DFT results

ordered Sn₀.₅Si₀.₅ in Imm2, #44 / PBE / volume per atom: 27.7 Å3/atom
HgZn2Te3 in P3m1 / PET-OMat-S+D3(BJ) (machine-learned potential) (remark: without LO-TO splitting) / top zone-centre optical mode: 186 cm^-1
In3Ga3S3TeSe2, sheet / PET-OMAD-S (machine-learned potential) / formation energy from the elements: -0.49 eV atom⁻¹
(111) L12 Fe₃Ge surface, film thickness 8.3 Å / PBEsol / surface formation energy: 1.85 J/m^2
AsK₄PZn in R3m, #160 / r2SCAN+D3(BJ) / average electron effective mass: 0.28 m₀
willemite-II Si3N4 in I-43d, neutral Si vacancy, 28-atom cell / PBEsol / total spin moment per cell: 4 μB / largest single-site spin moment (m_max): 0.413 μB
YSc2AlN4 in Cm, O substituting for N (next to 1 Al, 4 Sc and 1 Y), 1 in 16 / r2SCAN / energy of substitution: -2.77 eV
CuPt-ordered InGaSb2 in R3m / r2SCAN / volume per atom: 32.0 Å3/atom